When ZrTiS$_4$ [P3m1, No. 156] is calculated with PET-MAD-S 1.6+D3(BJ) (machine-learned potential), the cell volume per atom is 21.2 Å³/atom.
We ran MACE-MPA-0 (machine-learned potential) on Pb2ZrTiO6 [I4mm] and found that its cell volume per atom is 15.1 Å³/atom.
We ran SevenNet-0 (machine-learned potential) on ScAlO3 [R-3] and found that its bulk elastic modulus is 193 GPa. Experiment gives ScAlO3 (GdFeO3-type perovskite, Pnma) a bulk modulus of 218 GPa (isothermal, from high-pressure compression).
We ran PET-OMAD-S+D3(BJ) (machine-learned potential) on HfF$_2$I$_2$ [Cmmm, No. 65] (under 1.5 GPa) and found that its cell volume per atom is 28.1 Å³/atom.